Relaxed structures from a DFT study of SiH3CH3 adsorbed on Si/Ti-terminated C54-TiSi2(131) (axes a < b < c)

They can include metastable forms and reference structures, such as a clean host or a free molecule. Learned potentials proposed many of the starting structures, and made any amorphous part.

A slab (CH6Si49Ti24), relaxed in rev-vdW-DF2 with the first 36 atoms held:
80
Lattice="11.2998 0 0 -0.3276 9.7828 0 0 0 25" pbc="T T F"
Ti 2.534 0.134 6.02
Si -0.004 1.211 6
Si 8.731 2.317 6.04
Ti 6.192 3.394 6.02
Si 3.653 4.472 6
Si 1.088 5.578 6.04
Ti 9.849 6.655 6.02
Si 7.311 7.733 6
Si 4.746 8.839 6.04
Si 6.667 0.95 6.575
Si 4.103 2.057 6.615
Ti 1.564 3.134 6.596
Si 10.325 4.211 6.575
Si 7.76 5.317 6.615
Ti 5.221 6.395 6.596
Si 2.682 7.472 6.575
Si 0.117 8.578 6.615
Ti 8.879 9.656 6.596
Si 4.083 0.167 8.302
Si 1.518 1.274 8.342
Ti 10.279 2.351 8.322
Si 7.74 3.428 8.302
Si 5.175 4.535 8.342
Ti 2.636 5.612 8.322
Si 0.098 6.689 8.302
Si 8.832 7.796 8.342
Ti 6.294 8.873 8.322
Si 8.189 1.013 8.918
Ti 5.651 2.09 8.898
Si 3.112 3.168 8.878
Si 0.547 4.274 8.918
Ti 9.308 5.351 8.898
Si 6.769 6.428 8.878
Si 4.204 7.535 8.918
Ti 1.666 8.612 8.898
Si 10.427 9.69 8.878
Si 0.52 2.397 10.62
Si 4.181 5.651 10.618
Si 5.595 0.258 10.698
Ti 3.037 1.333 10.662
Si 9.269 3.511 10.68
Ti 6.707 4.583 10.674
Si 1.614 6.776 10.678
Ti 10.365 7.852 10.672
Si 7.829 8.916 10.651
Ti 9.75 1.036 11.166
Si 7.224 2.138 11.174
Ti 2.091 4.305 11.205
Si 10.884 5.409 11.181
Si 3.231 8.671 11.18
Si 0.952 0.003 11.267
Si 4.605 3.265 11.255
Si 8.277 6.509 11.271
Ti 5.743 7.558 11.268
Si 4.619 1.326 12.901
Ti 10.806 3.551 12.888
Si 8.341 4.554 12.943
Ti 3.144 6.782 12.879
Si 0.694 7.806 12.882
Ti 7.103 0.317 12.996
Si 1.977 2.478 12.97
Si 5.63 5.688 12.969
Si 9.315 9.028 12.976
Ti 2.52 0.013 13.446
Si 8.82 2.114 13.409
Si 7.389 7.501 13.419
Si 4.61 8.707 13.443
Si -0.03 1.058 13.479
Ti 6.227 3.224 13.457
Si 3.609 4.302 13.491
Si 1.108 5.372 13.533
Ti 9.873 6.532 13.451
H 6.796 9.706 14.797
H 6.46 3.016 15.317
Si 6.755 1.411 15.432
H 4.333 1.043 16
H 7.942 1.553 16.333
C 5.291 0.94 16.535
H 5.058 9.683 16.884
H 5.261 1.603 17.412

A slab (CH6Si49Ti24), relaxed in rev-vdW-DF2 with the first 36 atoms held:
80
Lattice="11.2998 0 0 -0.3276 9.7828 0 0 0 25" pbc="T T F"
Ti 2.534 0.134 6.02
Si -0.004 1.211 6
Si 8.731 2.317 6.04
Ti 6.192 3.394 6.02
Si 3.653 4.472 6
Si 1.088 5.578 6.04
Ti 9.849 6.655 6.02
Si 7.311 7.733 6
Si 4.746 8.839 6.04
Si 6.667 0.95 6.575
Si 4.103 2.057 6.615
Ti 1.564 3.134 6.596
Si 10.325 4.211 6.575
Si 7.76 5.317 6.615
Ti 5.221 6.395 6.596
Si 2.682 7.472 6.575
Si 0.117 8.578 6.615
Ti 8.879 9.656 6.596
Si 4.083 0.167 8.302
Si 1.518 1.274 8.342
Ti 10.279 2.351 8.322
Si 7.74 3.428 8.302
Si 5.175 4.535 8.342
Ti 2.636 5.612 8.322
Si 0.098 6.689 8.302
Si 8.832 7.796 8.342
Ti 6.294 8.873 8.322
Si 8.189 1.013 8.918
Ti 5.651 2.09 8.898
Si 3.112 3.168 8.878
Si 0.547 4.274 8.918
Ti 9.308 5.351 8.898
Si 6.769 6.428 8.878
Si 4.204 7.535 8.918
Ti 1.666 8.612 8.898
Si 10.427 9.69 8.878
Si 0.527 2.391 10.62
Si 4.174 5.652 10.646
Si 7.834 8.92 10.62
Si 5.611 0.248 10.676
Ti 3.051 1.321 10.673
Si 9.255 3.514 10.678
Ti 6.709 4.59 10.671
Si 1.613 6.785 10.701
Ti 10.352 7.857 10.665
Ti 9.735 1.045 11.2
Si 7.228 2.146 11.179
Si 10.873 5.411 11.176
Ti 5.764 7.558 11.167
Si 3.239 8.659 11.182
Si 0.953 0.002 11.254
Si 4.622 3.247 11.268
Ti 2.085 4.3 11.28
Si 8.264 6.527 11.267
Ti 7.14 0.285 12.889
Si 4.685 1.281 12.925
Ti 10.783 3.52 12.88
Si 8.333 4.545 12.882
Si 0.624 7.864 12.92
Si 1.969 2.422 12.976
Si 5.652 5.771 12.982
Ti 3.117 6.827 12.982
Si 9.289 9.009 12.97
Ti 6.215 3.264 13.446
Si 3.748 4.229 13.414
Si 0.929 5.464 13.424
Ti 9.825 6.544 13.446
Si 4.831 8.608 13.431
Si 11.242 1.044 13.497
Si 8.75 2.104 13.53
Si 7.289 7.576 13.476
Ti 2.243 9.747 13.465
H 2.928 6.379 14.756
H 2.348 9.484 15.332
Si 2.602 7.875 15.413
H 1.283 7.485 16.028
H 4.839 8.297 16.472
C 3.871 7.896 16.806
H 4.034 6.87 17.17
H 3.507 8.509 17.644

A slab (CH6Si49Ti24), relaxed in rev-vdW-DF2 with the first 36 atoms held:
80
Lattice="11.2998 0 0 -0.3276 9.7828 0 0 0 25" pbc="T T F"
Ti 2.534 0.134 6.02
Si -0.004 1.211 6
Si 8.731 2.317 6.04
Ti 6.192 3.394 6.02
Si 3.653 4.472 6
Si 1.088 5.578 6.04
Ti 9.849 6.655 6.02
Si 7.311 7.733 6
Si 4.746 8.839 6.04
Si 6.667 0.95 6.575
Si 4.103 2.057 6.615
Ti 1.564 3.134 6.596
Si 10.325 4.211 6.575
Si 7.76 5.317 6.615
Ti 5.221 6.395 6.596
Si 2.682 7.472 6.575
Si 0.117 8.578 6.615
Ti 8.879 9.656 6.596
Si 4.083 0.167 8.302
Si 1.518 1.274 8.342
Ti 10.279 2.351 8.322
Si 7.74 3.428 8.302
Si 5.175 4.535 8.342
Ti 2.636 5.612 8.322
Si 0.098 6.689 8.302
Si 8.832 7.796 8.342
Ti 6.294 8.873 8.322
Si 8.189 1.013 8.918
Ti 5.651 2.09 8.898
Si 3.112 3.168 8.878
Si 0.547 4.274 8.918
Ti 9.308 5.351 8.898
Si 6.769 6.428 8.878
Si 4.204 7.535 8.918
Ti 1.666 8.612 8.898
Si 10.427 9.69 8.878
Si 0.524 2.39 10.618
Si 7.835 8.919 10.62
Si 5.611 0.25 10.68
Ti 3.05 1.322 10.674
Si 9.256 3.515 10.678
Ti 6.708 4.59 10.672
Si 4.172 5.656 10.651
Si 1.61 6.78 10.698
Ti 10.352 7.854 10.662
Ti 9.734 1.044 11.205
Si 7.227 2.148 11.181
Si 10.874 5.41 11.18
Ti 5.765 7.558 11.166
Si 3.239 8.66 11.174
Si 0.948 0.004 11.255
Si 4.62 3.248 11.271
Ti 2.086 4.297 11.267
Si 8.267 6.524 11.267
Ti 7.149 0.29 12.888
Si 4.683 1.293 12.944
Ti 10.787 3.521 12.879
Si 8.336 4.544 12.882
Si 0.634 7.848 12.902
Si 1.973 2.428 12.969
Si 5.658 5.766 12.976
Ti 3.118 6.838 12.996
Si 9.292 8.999 12.97
Si 3.732 4.241 13.419
Si 0.953 5.446 13.444
Ti 9.835 6.535 13.446
Si 4.834 8.637 13.407
Si 11.251 1.041 13.491
Si 8.751 2.111 13.533
Ti 6.215 3.271 13.451
Si 7.285 7.581 13.479
Ti 2.241 9.746 13.457
H 3.14 6.445 14.797
H 2.479 9.538 15.316
Si 2.776 7.934 15.433
H 0.359 7.537 16.004
H 3.966 8.078 16.33
C 1.317 7.462 16.542
H 1.429 6.432 16.914
H 1.275 8.143 17.405

A slab (CH6Si49Ti24), relaxed in rev-vdW-DF2 with the first 36 atoms held:
80
Lattice="11.2998 0 0 -0.3276 9.7828 0 0 0 25" pbc="T T F"
Ti 2.534 0.134 6.02
Si -0.004 1.211 6
Si 8.731 2.317 6.04
Ti 6.192 3.394 6.02
Si 3.653 4.472 6
Si 1.088 5.578 6.04
Ti 9.849 6.655 6.02
Si 7.311 7.733 6
Si 4.746 8.839 6.04
Si 6.667 0.95 6.575
Si 4.103 2.057 6.615
Ti 1.564 3.134 6.596
Si 10.325 4.211 6.575
Si 7.76 5.317 6.615
Ti 5.221 6.395 6.596
Si 2.682 7.472 6.575
Si 0.117 8.578 6.615
Ti 8.879 9.656 6.596
Si 4.083 0.167 8.302
Si 1.518 1.274 8.342
Ti 10.279 2.351 8.322
Si 7.74 3.428 8.302
Si 5.175 4.535 8.342
Ti 2.636 5.612 8.322
Si 0.098 6.689 8.302
Si 8.832 7.796 8.342
Ti 6.294 8.873 8.322
Si 8.189 1.013 8.918
Ti 5.651 2.09 8.898
Si 3.112 3.168 8.878
Si 0.547 4.274 8.918
Ti 9.308 5.351 8.898
Si 6.769 6.428 8.878
Si 4.204 7.535 8.918
Ti 1.666 8.612 8.898
Si 10.427 9.69 8.878
Si 5.638 0.226 10.63
Si 0.509 2.39 10.63
Si 4.176 5.653 10.627
Si 7.854 8.894 10.608
Ti 3.051 1.335 10.7
Si 9.248 3.524 10.688
Ti 6.703 4.592 10.672
Si 1.616 6.791 10.69
Ti 10.367 7.848 10.682
Ti 9.729 1.04 11.208
Si 7.228 2.147 11.19
Ti 2.082 4.314 11.171
Si 10.886 5.406 11.175
Ti 5.762 7.555 11.191
Si 3.259 8.674 11.189
Si 0.948 0.007 11.295
Si 4.617 3.259 11.315
Si 8.272 6.513 11.283
Ti 7.165 0.25 12.854
Si 4.729 1.243 12.882
Ti 10.774 3.551 12.887
Si 8.322 4.532 12.921
Ti 3.152 6.818 12.897
Si 0.705 7.815 12.914
Si 1.94 2.504 12.957
Si 5.636 5.727 12.973
Si 9.305 8.974 12.963
Si 3.571 4.341 13.447
Ti 2.585 0.056 13.513
Si 11.238 1.068 13.493
Si 8.733 2.104 13.514
Ti 6.164 3.231 13.547
Si 1.114 5.362 13.513
Ti 9.875 6.511 13.451
Si 7.278 7.562 13.495
Si 4.812 8.607 13.505
H 2.998 0.577 15.224
H 5.558 2.857 15.247
Si 4.293 1.708 15.301
H 5.162 0.717 16.012
H 2.367 3.122 16.1
C 3.293 2.726 16.54
H 3.883 3.565 16.935
H 3.018 2.054 17.369
